Simulation summary

[r²SCAN] beta-carborundum (remark: doubtful: it includes the strain energy of another functional's geometry): relative total energy (P3m1 phase taken as zero) = -0.79 meV per atom